DFT results

Task: estimate the r2SCAN + SOC result for MnAuSe2 (manganese gold selenide) (R-3m).
Answer: magnetic anisotropy energy density 1.96 MJ/m³ and magnetic anisotropy energy (MAE) 1.1 meV per magnetic atom